First-principles data

Task: estimate the GGA-PBEsol result for a Si-on-C substitution (site 1 of 6) in Ta2Mo3CrC6 (P3m1, no. 156) (1 in 24).
Answer: density of states within about 0.4 eV of the Fermi level 0.461 states/eV per atom

Q: What does GGA-PBEsol give for a (110) slab of HgSb2 (I4_1/amd, no. 141) (10.3 Å film)?
A: The surface energy is 0.5 J/m².

Task: estimate the r²SCAN result for PbSnSTe (C2/m, no. 12).
Answer: lattice constant b 4.367 Å, lattice constant c 14.44 Å and mean distance from Te to its 6 nearest neighbours 3.194 Å

Q: What does r²SCAN give for a (311) slab of fluorite-type PtSn2 (3.9 Å film)?
A: The work function is 4.3 eV.

Task: estimate the HSE result for the (10-11) surface of Y2Hf2Ir3 (R-3m) (3.9 Å film) (remark: doubtful: it includes the strain energy of another functional's geometry).
Answer: surface energy 1.9 J/m²

Q: What does r2SCAN+rVV10+SOC give for Ti5WRu6 (Immm, no. 71) (remark: doubtful: it includes the strain energy of another functional's geometry)?
A: The formation energy is -0.7 eV per atom.

Q: What does EAM (force field) give for Fe5Co4Pd (P4/m, no. 83)?
A: The bulk modulus is 186 GPa.

Task: estimate the sX-LDA result for CrGaSe3 (Cmc2_1, no. 36).
Answer: magnetic moment 0.6 μB per atom

Q: What does PET-OMat-S (machine-learned potential) give for NiCu2Sb4 (C2/m, no. 12) (remark: doubtful: the cells may differ in a second way, such as a distortion that only some of them made, so their differences needn't come from the stated change)?
A: The volume is 20 Å³ per atom.

Q: What does r2SCAN+rVV10 give for a (110) slab of RhCu4Al5 (P4/m, no. 83) (9.3 Å film)?
A: The density of states within about 0.2 eV of the Fermi level is 0.321 states/eV per atom.

Q: What does vdW-DF2 give for a neutral Sn vacancy in a sheet of Cu2SnCl6 (36-atom cell)?
A: The work function is 6.6 eV.

Task: estimate the r2SCAN+D3(BJ) result for a neutral O vacancy (site 8 of 8) in ScAlNb2O8 (Cm) (36-atom cell, from the pure elements) (remark: doubtful: it includes the strain energy of another functional's geometry).
Answer: formation energy 6.3 eV

Task: estimate the r2SCAN+rVV10 result for an isolated sheet of ordered GeS0.5Te0.5 (Pmc2_1, no. 26) (4 layers).
Answer: cleavage energy 0.5 J/m²

Q: What does GGA-PBEsol give for Mn substituting for Fe (next to 8 Fe) in Fe5Si3 (Im-3m) (20% Mn)?
A: The density of states within about 0.4 eV of the Fermi level is 0.442 states/eV per atom, the spin polarisation near the Fermi level is 65.27 %, the net spin moment of the cell is 3 μB and the largest spin moment on one atom is 2.486 μB.

Task: estimate the r²SCAN result for the (100) surface of Ti5WZn2 (I4/mmm) (6.8 Å film).
Answer: surface energy 2.1 J/m²

Q: What does r²SCAN give for the (100) surface of Ti2Pt (I4/mmm) (11.0 Å film)?
A: The density of states within about 0.2 eV of the Fermi level is 0.811 states/eV per atom.

Task: estimate the GGA-PBEsol result for a (100) slab of ordered Mg0.5Zn0.5O (Pna2_1, no. 33) (14.1 Å film).
Answer: electron affinity 3.7 eV

Q: What does SevenNet-0 (machine-learned potential) give for Ca4MgTe4S (Immm, no. 71)?
A: The volume is 30 Å³ per atom.

Q: What does rVV10 give for a sheet of La2PbI2 (P-3m1) (3 layers)?
A: The electron affinity is 4.3 eV.

Task: estimate the HSE result for the (101) surface of KGaPo2 (I4/mcm) (8.2 Å film).
Answer: calculated smallest direct gap 1.900 eV

Q: What does HSE give for the (110) surface of Ba2Sn3O8 (C2/m) (17.1 Å film)?
A: The surface energy is 0.8 J/m².

Q: What does vdW-DF give for a (11-20) slab of Ni3GeSi (P-6m2, no. 187) (11.4 Å film) (remark: doubtful: it includes the strain energy of another functional's geometry)?
A: The surface energy is 1.4 J/m².

Q: What does AM05 give for δ-WN?
A: The density of states within about 0.4 eV of the Fermi level is 0.515 states/eV per atom.

Task: estimate the GGA-PBEsol result for ScPt3Al2 (P63/mmc).
Answer: formation energy -1.2 eV per atom